DFT results

With r²SCAN, we obtain for tetragonal AlZn11Pt4 (P4/mmm) a B_0 of 153 GPa.

Calculations on monoclinic CrLi15O8 (Cm) with r²SCAN yield a net magnetization of 0.0 μB/atom.